r²SCAN predicts that Pd5Pb [C2/m] has a rigidity modulus of 33 GPa and an elastic modulus of 92 GPa.